formula; system; method; remark; segregation energy from its most stable site in bulk Ru (negative if bound) (most stable site) [eV]
C impurity at the hcp Ru (10-12)[1-210] symmetric tilt GB; areal solute density 1.46 atoms/nm²; RPBE; the same calculation in r2SCAN missed its lab check; -0.70